According to DFT-r2SCAN, EuZrS3 (space group Pnma) has a mass density of 5.09 g/cc, a formation energy with respect to competing phases of -14 meV per atom, a cohesive energy of 5.44 eV/atom and a density of states at the Fermi level of 0.45 per eV per atom.

At the r²SCAN+U+rVV10 level, PbMn2O4 (space group C2221) shows a maximum local magnetic moment of 3.25 Bohr magnetons, a magnetisation μ_0M of 0.00 T and a magnetic energy difference ΔE = E_other − E_FM (lowest-energy other order) of -24 meV per magnetic atom.